1. amorphous 1:4:1 indium-gallium-zinc oxide, O atom (bonded to 2 Ga and 1 Zn at 1.78 to 2.22 Å), defect-free, quenched sample 5: LAK on r²SCAN geometries (remark: such values missed their lab check; a learned potential made the glass) quadrupole coupling C_Q of ¹⁷O 4.87 MHz